DFT results

When triclinic BaP₈(010) surface (No. 2) (outermost layer P, subsurface BaP₂) is calculated with r2SCAN meta-GGA, the vertical relaxation of surface phosphorus (negative towards the centre of the slab) is 0.16 Å.
We ran r2SCAN meta-GGA on monoclinic Ba₂Ta₆O₁₅(TeO₃)₂(201̄) surface (No. 12) (outermost layer a half layer of O, subsurface O) and found that its vertical relaxation of surface oxygen (negative towards the centre of the slab) is 0.29 Å.
When monoclinic FeSiO₃(110) surface (No. 15) (outermost layer O, subsurface Fe) is calculated with r2SCAN+U, the vertical relaxation of surface oxygen (negative towards the centre of the slab) is 0.07 Å.
We ran r2SCAN+U on monoclinic Fe(TeO₃)F(001) surface (No. 14) (outermost layer O, subsurface Te) and found that its vertical relaxation of surface oxygen (negative towards the centre of the slab) is -1.19 Å.
When L21 Pd₂ZrIn(100) surface (outermost layer a half layer of Pd, subsurface ZrIn) is calculated with r2SCAN meta-GGA, the vertical relaxation of surface palladium (negative towards the centre of the slab) is -0.23 Å.
We ran r2SCAN+U on the (0001) surface of CsFe3(SeO3)2F6 (P-3m1) (ending in half a plane of Cs over 3 O) and found that its vertical relaxation of surface cesium (negative towards the centre of the slab) is -0.43 Å.
We ran r2SCAN meta-GGA on the (010) surface of ZnSO4·H2O (C2/c) (ending in 2 O over 2 H) and found that its vertical relaxation of surface oxygen (negative towards the centre of the slab) is -0.09 Å.
When rhombohedral GeVO₂(101̄1) surface (No. 166) (outermost layer a half layer of Ge, subsurface O) is calculated with r2SCAN meta-GGA, the vertical relaxation of surface germanium (negative towards the centre of the slab) is -0.47 Å.
We ran r2SCAN meta-GGA on LT-ZrMo₂O₈(110) surface (outermost layer O, subsurface O, O and Mo) and found that its vertical relaxation of surface oxygen (negative towards the centre of the slab) is 0.06 Å.
When orthorhombic Tb₃MnB₇(100) surface (No. 63) (outermost layer Tb₃MnB₇, subsurface Tb₃MnB₇) is calculated with r2SCAN meta-GGA, the vertical relaxation of surface terbium (negative towards the centre of the slab) is 0.20 Å and the vertical relaxation of surface manganese (negative towards the centre of the slab) is -0.05 Å.
When monoclinic YAgW₂O₈(111̄) surface (No. 12) (outermost layer a half layer of O, subsurface a half layer of O and Ag) is calculated with r2SCAN meta-GGA, the vertical relaxation of surface oxygen (negative towards the centre of the slab) is 0.17 Å.
We ran r2SCAN meta-GGA on 4H-SiC(112̄0) surface (No. 186) (outermost layer SiC, subsurface SiC) and found that its vertical relaxation of surface silicon (negative towards the centre of the slab) is -0.23 Å and its vertical relaxation of surface carbon (negative towards the centre of the slab) is -0.02 Å.